Relaxed structures from a DFT study of C on Ga's site in Ga7AlAs8 (F-43m)

They can include metastable forms and reference structures, such as a clean host or a free molecule. Learned potentials proposed many of the starting structures, and made any amorphous part.

A periodic cell (Al4As32CGa27, charge +1), relaxed in r2SCAN with forces of up to 0.14 eV/Å left:
64
Lattice="0 11.3396 0 -11.3396 0 0 0 0 11.3396" pbc="T T T"
Ga -8.561 2.778 0.035
Ga -5.671 5.669 0.002
Al -0.007 5.666 0.004
Ga -2.784 8.556 0.034
Al -5.674 11.332 0.002
C -0.01 11.33 0.007
As -1.222 1.22 1.22
As -10.119 10.118 1.219
As -7.077 1.419 1.411
As -4.215 4.211 1.407
As -9.921 4.263 1.411
As -7.128 7.125 1.407
As -1.422 7.076 1.416
As -4.265 9.918 1.416
Ga -8.563 0.052 2.777
Ga -11.288 2.777 2.777
Ga -5.664 2.839 2.832
Ga -8.502 5.676 2.832
Ga -2.841 5.661 2.836
Ga -5.678 8.498 2.837
Ga -0.041 8.556 2.779
Ga -2.785 11.299 2.78
As -4.218 1.412 4.213
As -1.413 4.21 4.21
As -7.086 4.254 4.248
As -9.928 7.123 4.213
As -7.129 9.927 4.21
As -9.929 1.411 4.27
As -4.262 7.077 4.258
As -1.422 9.918 4.261
Ga -8.502 2.838 5.67
Ga -2.837 2.837 5.66
Al -5.677 5.664 5.671
Ga -0.007 5.669 5.664
Ga -8.502 8.504 5.66
Ga -2.841 8.497 5.675
Ga -5.67 11.332 5.664
Al -0.009 11.331 5.671
As -7.121 1.411 7.117
As -1.417 1.417 7.075
As -9.928 4.219 7.117
As -4.254 4.254 7.081
As -7.086 7.087 7.081
As -1.411 7.123 7.123
As -9.923 9.923 7.074
As -4.215 9.928 7.123
Ga -5.674 2.836 8.498
Ga -8.503 5.667 8.498
Ga -2.837 5.676 8.497
Ga -5.664 8.504 8.497
Ga -2.781 0.05 8.56
Ga -0.041 2.78 8.557
Ga -11.29 8.559 8.559
Ga -8.561 11.298 8.557
As -4.27 1.413 9.926
As -7.122 4.217 9.923
As -1.417 4.264 9.917
As -9.928 7.069 9.925
As -4.218 7.122 9.924
As -7.078 9.922 9.918
As -10.127 1.213 10.121
As -1.22 10.119 10.117
Ga -2.779 2.778 11.286
Ga -8.563 8.559 11.286

A periodic cell (Al4As32CGa27, charge -1), relaxed in r2SCAN with forces of up to 0.13 eV/Å left:
64
Lattice="0 11.3396 0 -11.3396 0 0 0 0 11.3396" pbc="T T T"
Ga -5.676 5.668 0.001
Ga -2.748 8.588 0.009
Ga -8.608 2.731 0.06
Ga -2.815 2.831 0.113
As -10.011 10.014 1.115
As -1.304 1.367 1.303
As -7.079 1.407 1.425
As -9.949 4.248 1.446
As -4.269 4.283 1.448
As -7.082 7.095 1.415
As -1.412 7.079 1.41
As -4.223 9.959 1.427
Ga -0.01 8.587 2.746
Ga -8.623 0.047 2.759
Ga -2.784 0.121 2.785
Ga -5.684 2.85 2.848
Ga -0.114 2.831 2.814
Ga -8.505 5.673 2.827
Ga -5.667 8.536 2.819
Ga -2.856 5.719 2.855
As -9.928 7.122 4.21
As -7.139 9.955 4.197
As -1.427 9.957 4.223
As -4.262 1.433 4.261
As -9.974 1.451 4.252
As -7.102 4.264 4.268
As -1.449 4.282 4.267
As -4.278 7.125 4.278
Ga -8.494 8.508 5.644
Ga -8.519 2.83 5.674
Ga -2.849 2.85 5.683
Al -5.68 5.678 5.68
Ga -0.001 5.667 5.673
Ga -2.819 8.535 5.667
Al -11.337 11.324 5.663
Ga -5.67 11.337 5.668
As -7.092 1.411 7.091
As -1.427 1.407 7.079
As -9.953 4.188 7.142
As -4.268 4.264 7.103
As -7.095 7.084 7.093
As -1.413 7.094 7.082
As -9.904 9.916 7.064
As -4.199 9.954 7.137
Ga -5.674 2.829 8.518
Ga -8.507 5.633 8.507
Ga -2.826 5.674 8.505
Ga -11.296 8.5 8.492
Ga -5.645 8.506 8.493
Ga -8.522 11.332 8.521
Ga -2.76 0.044 8.622
Ga -0.059 2.731 8.607
As -1.445 4.247 9.948
As -9.911 7.062 9.91
As -4.21 7.121 9.928
As -7.064 9.915 9.901
As -4.25 1.451 9.973
As -7.143 4.186 9.952
As -1.115 10.015 10.013
As -10.08 1.113 10.08
C -10.73 10.669 10.73
Al -11.331 5.656 11.33
Ga -8.492 8.499 11.294
Al -5.663 11.324 11.334

A periodic cell (Al4As32CGa27, atomic moments summing to 0.6 μB), relaxed in r2SCAN with forces of up to 0.25 eV/Å left:
64
Lattice="0 11.3396 0 -11.3396 0 0 0 0 11.3396" pbc="T T T"
Ga -8.567 2.772 0.038
Ga -5.677 5.663 0.007
Al -0.003 5.667 0
Ga -2.773 8.567 -0.001
Al -5.673 11.337 -0.001
C -0.014 11.326 0.008
As -1.222 1.259 1.218
As -10.081 10.117 1.218
As -7.081 1.414 1.42
As -4.22 4.23 1.409
As -9.926 4.259 1.42
As -7.11 7.12 1.409
As -1.413 7.091 1.408
As -4.249 9.927 1.408
Ga -8.56 0.011 2.779
Ga -11.329 2.78 2.779
Ga -5.661 2.84 2.831
Ga -8.499 5.679 2.831
Ga -2.834 5.673 2.83
Ga -5.667 8.505 2.83
Ga -0.004 8.566 2.769
Ga -2.774 11.336 2.769
As -4.227 1.411 4.223
As -1.415 4.229 4.216
As -9.928 7.113 4.223
As -7.111 9.925 4.216
As -1.413 9.927 4.244
As -9.931 1.41 4.252
As -7.09 4.25 4.253
As -4.26 7.08 4.255
Ga -8.511 2.829 5.671
Ga -2.835 2.839 5.659
Al -5.676 5.665 5.672
Ga -0.014 5.663 5.672
Ga -8.501 8.505 5.658
Ga -2.835 8.505 5.661
Ga -5.677 11.326 5.672
Al -0.004 11.335 5.668
As -7.126 1.406 7.121
As -1.422 1.412 7.078
As -9.935 4.214 7.12
As -4.257 4.25 7.086
As -7.09 7.083 7.087
As -1.415 7.12 7.106
As -9.927 9.917 7.079
As -4.22 9.926 7.106
Ga -5.676 2.828 8.506
Ga -8.513 5.664 8.506
Ga -2.834 5.678 8.497
Ga -5.662 8.506 8.496
Ga -2.783 0.01 8.555
Ga -0.043 2.773 8.564
Ga -11.33 8.556 8.555
Ga -8.567 11.297 8.564
As -4.254 1.409 9.925
As -7.127 4.213 9.928
As -1.424 4.258 9.924
As -9.931 7.085 9.926
As -4.226 7.114 9.924
As -7.082 9.915 9.924
As -10.124 1.216 10.12
As -1.222 10.117 10.076
Ga -2.783 2.779 11.325
Ga -8.561 8.556 11.325

A periodic cell (Al4As32CGa27, charge +1), relaxed in r2SCAN with forces of up to 0.12 eV/Å left:
64
Lattice="0 11.3396 0 -11.3396 0 0 0 0 11.3396" pbc="T T T"
Ga -2.775 2.884 0.048
Al -0.037 5.616 0.049
Al -5.659 11.337 -0.001
Ga -11.289 0.058 0.052
Ga -8.558 2.804 0.055
As -7.075 1.419 1.41
As -4.265 4.254 1.41
As -7.12 7.058 1.419
As -1.411 7.097 1.409
As -9.918 9.912 1.414
As -4.206 9.962 1.42
As -1.217 1.614 1.611
As -10.13 4.054 1.614
Ga -8.559 0.062 2.789
Ga -5.67 2.837 2.832
C -0.005 2.828 2.842
Ga -2.778 5.619 2.781
Ga -5.66 8.507 2.836
Ga 0 8.507 2.831
Ga -2.777 0.052 2.873
Ga -8.559 5.613 2.865
As -10.126 1.607 4.059
As -1.221 4.061 4.055
As -4.216 7.043 4.246
As -9.915 7.1 4.247
As -7.122 9.961 4.242
As -4.262 1.418 4.251
As -7.077 4.257 4.25
As -1.414 9.911 4.255
Al -0.038 0.044 5.625
Ga -2.777 2.795 5.616
Ga -8.56 2.878 5.607
Ga -11.288 5.616 5.61
Al -5.658 5.668 5.67
Ga -8.495 8.514 5.67
Ga -2.837 8.494 5.666
Ga -5.678 11.337 5.67
As -7.123 1.425 7.046
As -4.207 4.247 7.046
As -1.406 7.051 7.044
As -9.922 9.959 7.047
As -1.415 1.413 7.098
As -9.916 4.254 7.097
As -7.078 7.089 7.081
As -4.252 9.921 7.087
Ga -2.838 0.002 8.515
Ga -11.338 2.836 8.5
Ga -5.661 2.83 8.5
Ga -8.498 5.681 8.508
Ga -2.831 5.675 8.492
Ga -11.338 8.506 8.499
Ga -5.668 8.507 8.5
Ga -8.497 11.338 8.493
As -9.915 1.421 9.91
As -7.117 4.25 9.95
As -1.411 4.258 9.908
As -4.251 7.09 9.917
As -7.079 9.927 9.917
As -4.216 1.423 9.965
As -9.93 7.052 9.956
As -1.406 9.961 9.956
Ga -5.677 5.677 11.332
Ga -8.499 8.501 11.326
Ga -2.831 8.514 11.332

A periodic cell (Al4As32CGa27, charge -1), relaxed in r2SCAN:
64
Lattice="0 11.3396 0 -11.3396 0 0 0 0 11.3396" pbc="T T T"
Ga -5.706 5.669 0.002
Ga -8.532 8.484 0.002
Al -5.669 11.335 0.014
Ga -11.303 0.077 0.099
Ga -8.58 2.776 0.092
Al -0.054 5.589 0.081
As -7.087 1.383 1.448
As -4.268 4.268 1.401
As -7.147 7.043 1.44
As -1.431 7.112 1.412
As -4.208 9.965 1.427
As -1.314 1.723 1.496
As -9.889 9.936 1.455
As -10.158 4.088 1.582
C -0.684 3.517 2.152
Ga -2.74 0.095 2.84
Ga -5.674 2.846 2.824
Ga -2.847 5.691 2.81
Ga -5.669 8.506 2.835
Ga -0.006 8.518 2.828
Ga -8.526 0.033 2.95
Ga -8.58 5.577 2.894
As -1.314 4.174 3.946
As -4.252 1.421 4.248
As -10 1.519 4.15
As -7.088 4.221 4.288
As -9.923 7.094 4.26
As -4.262 7.09 4.263
As -7.067 9.911 4.276
As -1.379 9.954 4.264
Al -11.226 0.036 5.634
Ga -8.526 2.719 5.637
Ga -2.742 2.83 5.573
Ga -11.302 5.57 5.593
Ga -2.81 8.508 5.647
Al -5.669 5.656 5.674
Ga -8.486 8.493 5.688
Ga -5.637 11.326 5.683
As -4.209 4.243 7.044
As -1.392 7.045 7.034
As -7.067 1.393 7.098
As -1.379 1.406 7.055
As -9.889 4.214 7.074
As -7.08 7.063 7.107
As -9.907 9.905 7.104
As -4.217 9.909 7.101
Ga -2.81 0.023 8.501
Ga -5.669 2.835 8.503
Ga -0.006 2.842 8.491
Ga -8.531 5.667 8.525
Ga -2.83 5.678 8.481
Ga -11.335 8.491 8.518
Ga -5.663 8.503 8.506
Ga -8.486 11.32 8.517
As -9.923 1.41 9.915
As -4.263 1.407 9.92
As -1.431 4.258 9.899
As -4.256 7.082 9.927
As -7.08 9.901 9.947
As -7.146 4.231 9.966
As -9.975 7.04 9.969
As -1.392 9.974 9.964
Ga -2.847 2.859 11.318
Ga -2.831 8.529 11.33

A periodic cell (Al4As32CGa27, atomic moments summing to 0.6 μB), relaxed in r2SCAN with forces of up to 0.25 eV/Å left:
64
Lattice="0 11.3396 0 -11.3396 0 0 0 0 11.3396" pbc="T T T"
Ga -2.778 2.845 0.043
Ga -5.676 5.668 -0.001
Ga -11.327 0.057 0.051
Ga -8.563 2.802 0.06
Al -0.035 5.607 0.06
As -7.078 1.414 1.418
As -4.244 4.255 1.413
As -7.122 7.054 1.421
As -1.416 7.093 1.414
As -9.917 9.93 1.415
As -4.221 9.952 1.419
As -1.22 1.617 1.572
As -10.126 4.056 1.612
Ga -8.557 0.062 2.829
Ga -2.768 0.062 2.834
Ga -5.664 2.84 2.829
C -0.008 2.825 2.841
Ga -2.778 5.624 2.823
Ga -11.335 8.51 2.828
Ga -5.669 8.5 2.845
Ga -8.564 5.608 2.866
As -10.091 1.606 4.062
As -1.22 4.096 4.052
As -4.243 1.424 4.245
As -4.222 7.06 4.249
As -1.407 9.928 4.246
As -7.107 9.956 4.245
As -7.079 4.252 4.255
As -9.922 7.095 4.254
Al -0.002 0.054 5.613
Ga -8.557 2.839 5.606
Ga -2.768 2.833 5.606
Ga -11.326 5.618 5.611
Ga -5.667 0.004 5.663
Al -5.659 5.67 5.67
Ga -8.496 8.516 5.669
Ga -2.829 8.504 5.659
As -7.108 1.422 7.051
As -1.406 1.422 7.08
As -4.221 4.249 7.056
As -9.917 4.253 7.078
As -7.082 7.086 7.085
As -1.409 7.065 7.051
As -9.925 9.949 7.058
As -4.244 9.927 7.08
Ga -8.497 -0.001 8.493
Ga -2.83 0.009 8.503
Ga -11.335 2.841 8.497
Ga -5.668 2.822 8.506
Ga -8.507 5.673 8.509
Ga -2.831 5.675 8.492
Ga -5.664 8.509 8.497
Ga -0.006 8.499 8.508
As -9.922 1.415 9.914
As -4.223 1.418 9.947
As -1.416 4.254 9.914
As -4.253 7.088 9.921
As -7.082 9.921 9.921
As -1.409 9.957 9.942
As -7.121 4.244 9.953
As -9.937 7.045 9.961
Ga -8.508 8.498 11.334
Ga -2.83 8.516 11.334
Al -5.659 11.338 11.337

A periodic cell (Al4As32CGa27, charge -1), relaxed in r2SCAN with forces of up to 0.11 eV/Å left:
64
Lattice="0 11.3396 0 -11.3396 0 0 0 0 11.3396" pbc="T T T"
Ga -2.843 8.473 0.02
C -0.619 10.705 0.602
As -1.313 1.092 1.295
As -9.89 4.226 1.349
As -10.226 10.001 1.297
As -7.094 1.421 1.357
As -4.197 4.191 1.366
As -1.427 7.039 1.415
As -7.122 7.123 1.369
As -4.273 9.895 1.41
Ga -8.585 0.015 2.715
Ga -11.292 2.736 2.709
Ga -5.665 2.82 2.786
Ga -2.835 5.619 2.823
Ga -8.505 5.662 2.783
Ga -5.689 8.488 2.821
Ga -0.034 8.471 2.834
Ga -2.846 11.288 2.833
As -9.923 1.399 4.238
As -4.245 1.415 4.228
As -1.38 4.188 4.182
As -7.071 4.257 4.2
As -9.91 7.077 4.227
As -4.249 7.069 4.237
As -7.127 9.932 4.185
As -1.424 9.896 4.261
Ga -8.487 2.838 5.618
Ga -2.809 2.824 5.649
Al -5.663 5.655 5.643
Ga -0.001 5.66 5.644
Ga -8.503 8.511 5.647
Ga -5.664 11.322 5.644
Ga -2.834 8.488 5.676
Al -0.002 11.317 5.663
As -7.064 1.431 7.04
As -9.895 4.259 7.041
As -7.068 7.093 7.05
As -1.385 1.421 7.077
As -4.225 4.257 7.056
As -1.39 7.119 7.108
As -9.898 9.937 7.079
As -4.206 9.929 7.109
Ga -8.526 0.097 8.497
Ga -11.224 2.791 8.496
Ga -5.641 2.833 8.468
Ga -8.487 5.677 8.467
Ga -2.81 5.663 8.491
Ga -5.666 8.508 8.488
Ga -2.741 0.011 8.57
Ga -11.307 8.582 8.572
As -4.256 1.399 9.908
As -1.373 4.223 9.867
As -7.062 4.257 9.876
As -9.925 7.059 9.903
As -4.244 7.08 9.902
As -7.1 9.942 9.871
As -10.011 1.31 9.985
As -1.315 10.009 10.212
Ga -8.522 2.789 11.204
Ga -2.727 2.734 11.278
Al -0.007 5.64 11.323
Ga -5.663 5.656 11.323
Ga -8.586 8.58 11.28
Al -5.679 11.311 11.321

A periodic cell (Al4As32CGa27, charge -1, atomic moments summing to 1.1 μB), relaxed in r2SCAN with forces of up to 0.18 eV/Å left:
64
Lattice="0 11.3396 0 -11.3396 0 0 0 0 11.3396" pbc="T T T"
Ga -2.824 8.496 0.003
C -0.316 11 0.296
As -1.293 1.155 1.27
As -10.161 10.027 1.27
As -7.103 1.411 1.371
As -9.908 4.215 1.372
As -4.206 4.194 1.378
As -7.119 7.111 1.38
As -1.421 7.052 1.41
As -4.267 9.898 1.409
Ga -8.583 -0.001 2.739
Ga -11.322 2.733 2.737
Ga -5.666 2.811 2.793
Ga -2.835 5.627 2.823
Ga -8.51 5.656 2.793
Ga -5.684 8.481 2.824
Ga -0.01 8.497 2.809
Ga -2.828 11.311 2.809
As -9.927 1.394 4.244
As -4.243 1.401 4.226
As -7.078 4.243 4.211
As -1.393 4.196 4.194
As -9.919 7.081 4.225
As -4.252 7.062 4.242
As -7.12 9.922 4.192
As -1.423 9.9 4.247
Ga -8.494 2.83 5.639
Ga -2.819 2.818 5.649
Ga -8.505 8.504 5.649
Al -5.672 5.648 5.65
Ga -0.005 5.654 5.651
Ga -2.834 8.484 5.669
Ga -5.668 11.311 5.653
Al -0.007 11.313 5.664
As -7.077 1.414 7.061
As -1.4 1.409 7.081
As -9.909 4.245 7.064
As -4.235 4.247 7.064
As -7.076 7.085 7.063
As -1.4 7.106 7.103
As -9.915 9.921 7.082
As -4.211 9.919 7.103
Ga -8.542 0.06 8.513
Ga -11.258 2.776 8.514
Ga -5.659 2.831 8.479
Ga -8.495 5.667 8.48
Ga -2.819 5.659 8.497
Ga -5.664 8.504 8.493
Ga -11.323 8.556 8.567
Ga -2.761 11.336 8.566
As -4.267 1.388 9.907
As -7.078 4.247 9.896
As -1.395 4.215 9.886
As -9.931 7.056 9.915
As -4.242 7.083 9.913
As -7.102 9.928 9.885
As -10.036 1.282 10.008
As -1.292 10.025 10.144
Ga -8.542 2.776 11.23
Ga -2.761 2.73 11.294
Al -0.011 5.631 11.328
Ga -5.665 5.652 11.336
Ga -8.58 8.562 11.298
Al -5.685 11.309 11.328

A periodic cell (Al8As64CGa55, charge +1), relaxed in r2SCAN:
128
Lattice="-11.3396 0 11.3396 0 11.3396 11.3396 -11.3396 11.3396 0" pbc="T T T"
As -1.224 1.223 1.224
As -10.112 10.112 1.228
As -4.221 4.22 1.413
As -7.12 7.12 1.415
As -4.221 1.412 4.221
As -1.413 4.22 4.221
As -9.926 7.12 4.22
As -7.121 9.926 4.219
As -7.086 4.254 4.254
As -4.254 7.087 4.255
As -12.758 9.924 4.263
As -9.924 12.759 4.265
Al -5.671 5.671 5.67
Ga -8.51 8.51 5.668
Al -11.339 11.34 5.678
Ga -14.171 14.17 5.668
As -7.119 1.413 7.119
As -9.927 4.22 7.119
As -4.254 4.254 7.085
As -12.757 7.088 7.089
As -7.086 7.087 7.086
As -1.415 7.119 7.12
As -15.59 9.921 7.09
As -9.924 9.925 7.09
As -4.219 9.927 7.121
As -12.754 12.755 7.087
As -7.088 12.755 7.088
As -9.924 15.591 7.089
Ga -8.509 5.668 8.509
Ga -11.338 8.507 8.507
Ga -5.669 8.51 8.51
Ga -14.172 11.342 8.507
Ga -8.508 11.34 8.508
Ga -17.01 14.171 8.509
Ga -11.341 14.171 8.508
Ga -14.171 17.01 8.509
As -7.12 4.22 9.927
As -12.757 4.264 9.924
As -15.591 7.088 9.923
As -9.926 7.087 9.925
As -4.22 7.12 9.927
As -18.416 9.924 9.922
As -12.758 9.923 9.922
As -7.09 9.926 9.925
As -15.593 12.755 9.926
As -9.926 12.756 9.926
As -4.265 12.758 9.925
As -12.754 15.591 9.925
As -7.089 15.591 9.924
As -9.922 18.415 9.923
As -10.114 1.226 10.114
As -1.227 10.113 10.113
Al -11.34 5.677 11.341
Ga -14.172 8.507 11.342
Ga -8.507 8.507 11.338
Al -17.002 11.34 11.341
Ga -11.34 11.337 11.341
Al -5.678 11.34 11.34
Ga -14.172 14.172 11.338
Ga -8.507 14.171 11.341
Ga -17.009 17.01 11.344
Al -11.339 17 11.34
C -11.34 22.675 11.34
Ga -19.894 14.126 11.38
Ga -14.125 19.893 11.382
As -9.923 4.263 12.758
As -12.754 7.087 12.755
As -7.089 7.088 12.757
As -15.59 9.925 12.756
As -9.922 9.923 12.758
As -4.263 9.924 12.757
As -18.415 12.758 12.756
As -12.756 12.757 12.756
As -7.087 12.755 12.754
As -15.592 15.59 12.757
As -9.924 15.59 12.756
As -12.757 18.413 12.757
Ga -19.894 11.382 14.126
Ga -22.64 14.125 14.125
Ga -11.382 19.893 14.126
Ga -14.125 22.64 14.125
Ga -14.17 5.668 14.171
Ga -17.011 8.509 14.17
Ga -11.341 8.507 14.173
Ga -14.171 11.339 14.172
Ga -8.507 11.342 14.173
Ga -17.008 14.181 14.182
Ga -11.338 14.172 14.173
Ga -5.668 14.17 14.171
Ga -19.839 17.011 14.18
Ga -14.181 17.006 14.182
Ga -8.509 17.011 14.171
Ga -17.011 19.838 14.18
As -9.922 7.089 15.591
As -12.755 9.925 15.591
As -7.09 9.921 15.591
As -15.591 12.756 15.592
As -9.926 12.755 15.593
As -18.425 15.596 15.595
As -12.757 15.59 15.592
As -15.595 18.426 15.595
Ga -14.17 8.509 17.011
Ga -17.009 11.342 17.009
Al -11.34 11.34 17.002
Ga -19.837 14.181 17.012
Ga -14.182 14.18 17.009
Ga -8.509 14.17 17.011
Ga -22.675 17.01 17.01
Al -17.009 17.011 17.01
Ga -11.343 17.01 17.009
Ga -19.839 19.838 17.008
Ga -14.179 19.839 17.011
Ga -17.01 22.673 17.01
As -9.922 9.923 18.417
As -12.755 12.758 18.416
As -15.595 15.596 18.425
As -18.424 18.425 18.424
Ga -17.012 14.18 19.838
Ga -19.838 17.007 19.838
Ga -14.18 17.011 19.839
Ga -17.008 19.838 19.84
Ga -14.126 11.382 19.894
Ga -11.379 14.126 19.894
Ga -22.637 19.892 19.893
Ga -19.893 22.639 19.893
Ga -14.124 14.125 22.641
Ga -19.893 19.893 22.638
Ga -17.01 17.011 22.675

A periodic cell (Al8As64CGa55, charge -1), relaxed in r2SCAN with forces of up to 0.11 eV/Å left:
128
Lattice="-11.3396 0 11.3396 0 11.3396 11.3396 -11.3396 11.3396 0" pbc="T T T"
Ga -5.669 5.67 0.003
As -1.309 1.108 1.307
As -10.226 10.026 1.313
As -4.195 4.211 1.387
As -7.129 7.143 1.386
Ga -5.647 2.837 2.816
Ga -8.499 5.689 2.816
As -4.242 1.417 4.239
As -1.389 4.21 4.194
As -7.06 4.277 4.215
As -9.916 7.092 4.244
As -4.239 7.102 4.236
As -7.13 9.95 4.193
As -12.781 9.894 4.275
As -9.929 12.747 4.253
Ga -2.818 2.837 5.647
Ga -8.474 2.862 5.643
Al -5.651 5.686 5.649
Ga -8.498 8.519 5.648
Ga -5.66 0.006 5.66
Ga -11.328 5.671 5.661
Ga -0.004 5.669 5.667
Al -11.352 11.323 5.659
Ga -5.669 11.33 5.667
Ga -8.508 14.166 5.662
As -7.058 1.443 7.056
As -9.891 4.274 7.061
As -4.218 4.277 7.059
As -12.758 7.068 7.092
As -7.059 7.118 7.059
As -1.388 7.142 7.129
As -15.603 9.917 7.095
As -9.924 9.922 7.08
As -4.195 9.95 7.127
As -12.753 12.75 7.078
As -7.087 12.752 7.087
As -9.924 15.587 7.087
Ga -8.528 0.139 8.527
Ga -11.2 2.803 8.529
Ga -5.644 2.861 8.472
Ga -14.16 5.641 8.523
Ga -8.475 5.693 8.474
Ga -2.817 5.687 8.499
Ga -17.031 8.512 8.521
Ga -11.332 8.494 8.499
Ga -5.648 8.519 8.497
Ga -14.179 11.344 8.502
Ga -8.503 11.329 8.503
Ga -11.345 14.17 8.504
Ga -5.662 14.166 8.508
Ga -8.508 17.011 8.507
As -12.708 4.217 9.895
As -7.061 4.276 9.889
As -15.59 7.083 9.919
As -9.916 7.076 9.915
As -4.245 7.091 9.916
As -12.754 9.92 9.913
As -7.08 9.921 9.924
As -18.453 9.968 9.89
As -4.254 12.747 9.929
As -15.603 12.76 9.914
As -9.922 12.751 9.922
As -12.754 15.594 9.924
As -7.088 15.587 9.923
As -9.928 18.422 9.927
As -10.02 1.313 10.019
As -1.315 10.025 10.228
Ga -8.528 2.803 11.197
Al -11.33 5.646 11.33
Ga -5.662 5.67 11.328
Ga -14.171 8.503 11.338
Ga -8.5 8.494 11.333
Al -17.027 11.342 11.331
Ga -11.341 11.335 11.34
Ga -14.18 14.171 11.331
Ga -8.504 14.169 11.345
Al -5.66 11.323 11.352
Al -11.351 17.012 11.351
Ga -14.179 19.835 11.372
C -11.985 22.034 11.983
As -9.894 4.216 12.706
As -12.742 7.08 12.741
As -15.592 9.931 12.742
As -18.454 12.78 12.707
As -7.093 7.069 12.758
As -9.915 9.92 12.754
As -4.277 9.894 12.782
As -7.08 12.749 12.755
As -12.755 12.761 12.755
As -15.604 15.578 12.758
As -9.923 15.594 12.754
As -12.78 18.397 12.778
Ga -19.936 11.369 14.066
Ga -22.65 14.081 14.067
Ga -8.524 5.64 14.16
Ga -14.162 5.661 14.161
Ga -17.019 8.518 14.159
Ga -11.339 8.502 14.171
Ga -14.173 11.336 14.172
Ga -8.504 11.343 14.181
Ga -17.033 14.15 14.161
Ga -11.332 14.172 14.18
Ga -14.188 16.982 14.189
Ga -17.03 19.824 14.191
Ga -11.371 19.835 14.176
Ga -14.175 22.641 14.175
As -9.92 7.083 15.59
As -12.745 9.93 15.591
As -7.096 9.918 15.604
As -15.593 12.753 15.593
As -9.917 12.76 15.604
As -18.43 15.584 15.588
As -12.758 15.578 15.605
As -15.605 18.405 15.605
Ga -14.161 8.515 17.017
Ga -8.522 8.512 17.032
Al -11.333 11.341 17.026
Ga -14.162 14.15 17.033
Al -17.018 16.992 17.018
Ga -14.189 19.824 17.028
As -15.588 15.584 18.431
As -18.428 18.423 18.427
As -9.892 9.968 18.454
As -12.708 12.777 18.454
Ga -14.068 11.367 19.936
Ga -22.645 19.95 19.933
Ga -14.068 14.081 22.65
Ga -19.933 19.95 22.642

A periodic cell (Al8As64CGa55, atomic moments summing to 0.6 μB), relaxed in r2SCAN with forces of up to 0.11 eV/Å left:
128
Lattice="-11.3396 0 11.3396 0 11.3396 11.3396 -11.3396 11.3396 0" pbc="T T T"
Ga -5.673 5.666 0.006
As -10.096 10.091 1.245
As -1.254 1.248 1.254
As -4.225 4.222 1.413
As -7.118 7.115 1.411
Ga -5.669 2.835 2.835
Ga -8.51 5.676 2.834
Ga -2.838 5.664 2.838
Ga -5.679 8.507 2.835
As -4.228 1.412 4.226
As -1.413 4.222 4.225
As -9.933 7.114 4.227
As -7.12 9.93 4.224
As -7.089 4.256 4.255
As -4.257 7.088 4.255
As -12.761 9.918 4.259
As -9.929 12.75 4.262
Ga -5.672 0.005 5.673
Ga -8.508 2.834 5.676
Ga -2.836 2.835 5.668
Ga -11.337 5.665 5.672
Al -5.673 5.672 5.671
Ga -8.509 8.506 5.665
Ga -2.836 8.505 5.678
Al -11.344 11.334 5.675
Ga -5.672 11.335 5.672
Ga -8.504 14.173 5.669
Ga -11.346 17.005 5.674
As -7.119 1.41 7.12
As -9.93 4.221 7.12
As -4.257 4.256 7.088
As -12.755 7.083 7.091
As -7.088 7.087 7.087
As -1.411 7.116 7.118
As -15.591 9.926 7.092
As -9.927 9.92 7.089
As -4.224 9.929 7.119
As -12.758 12.754 7.086
As -7.09 12.753 7.091
As -9.925 15.585 7.091
Ga -5.676 2.834 8.509
Ga -8.507 5.664 8.506
Ga -2.835 5.676 8.509
Ga -11.338 8.502 8.509
Ga -5.665 8.506 8.508
Ga -14.172 11.341 8.51
Ga -8.508 11.333 8.507
Ga -11.346 14.17 8.509
Ga -5.667 14.173 8.504
Ga -8.502 17.004 8.504
As -7.121 4.221 9.931
As -12.756 4.254 9.929
As -15.591 7.084 9.93
As -9.925 7.081 9.926
As -4.227 7.116 9.934
As -18.42 9.918 9.924
As -12.756 9.921 9.926
As -7.089 9.92 9.925
As -15.596 12.754 9.925
As -9.923 12.755 9.924
As -4.261 12.75 9.93
As -12.758 15.593 9.925
As -7.089 15.584 9.926
As -9.924 18.416 9.924
As -10.09 1.246 10.09
As -1.245 10.092 10.095
Al -11.344 5.671 11.343
Ga -5.671 5.665 11.337
Ga -14.173 8.504 11.345
Ga -8.509 8.503 11.338
Al -17.007 11.336 11.342
Ga -11.341 11.34 11.34
Al -5.676 11.334 11.343
Ga -14.173 14.169 11.337
Ga -8.508 14.17 11.347
Al -11.343 17.005 11.343
C -11.337 22.668 11.339
Ga -19.901 14.115 11.359
Ga -14.119 19.898 11.36
As -9.929 4.255 12.757
As -12.759 7.083 12.759
As -7.091 7.083 12.754
As -15.595 9.92 12.758
As -9.926 9.921 12.756
As -4.259 9.919 12.761
As -18.419 12.753 12.758
As -12.758 12.754 12.759
As -7.087 12.753 12.758
As -15.592 15.586 12.755
As -9.926 15.592 12.757
As -12.76 18.418 12.761
Ga -19.902 11.358 14.119
Ga -22.668 14.116 14.123
Ga -11.36 19.897 14.12
Ga -14.124 22.665 14.124
Ga -11.345 8.505 14.173
Ga -14.173 11.332 14.174
Ga -8.511 11.341 14.173
Ga -17.01 14.174 14.181
Ga -11.336 14.169 14.175
Ga -19.846 17.005 14.178
Ga -14.18 17.003 14.181
Ga -17.013 19.838 14.179
As -9.931 7.084 15.592
As -12.758 9.92 15.596
As -7.091 9.926 15.591
As -15.591 12.75 15.593
As -9.925 12.754 15.598
As -18.426 15.593 15.596
As -12.756 15.585 15.594
As -15.596 18.422 15.596
Al -11.342 11.335 17.008
Ga -14.179 14.173 17.013
Al -17.012 17.009 17.012
Ga -19.843 19.838 17.008
Ga -14.179 19.838 17.014
As -9.924 9.918 18.422
As -12.756 12.751 18.421
As -15.595 15.593 18.426
As -18.427 18.423 18.427
Ga -14.177 17.004 19.846
Ga -17.007 19.838 19.843
Ga -14.12 11.357 19.902
Ga -11.358 14.116 19.901
Ga -22.661 19.896 19.902
Ga -19.899 22.659 19.9
Ga -14.123 14.117 22.669
Ga -19.901 19.896 22.661
